Simulation summary

HSE06 predicts that TlInTe5 (I-4) (remark: doubtful: it includes the strain energy of another functional's geometry) has a ΔH_mix relative to In2Te5 (I4/m) and Tl2Te5 (I4/m) of 0.572 meV atom⁻¹.